Simulation summary

## MgVRuCo (F-43m), neutral Ru-on-Mg antisite, 32-atom cell
LAK results
remark: doubtful
D(E) averaged from about 0.4 eV below to about 0.4 eV above EF: 0.403 states/eV per atom
near-EF spin polarization: 40.13 %
total spin magnetic moment of the cell: 5.828 μ_B
highest spin magnetic moment among all atomic sites: 1.534 μ_B

## Y2Rh3GaGe4 (P-4m2), Pb substituting for Ga, 1 in 4
r2SCAN+rVV10+SOC results
D(E) averaged from about 0.4 eV below to about 0.4 eV above EF: 0.431 states/eV per atom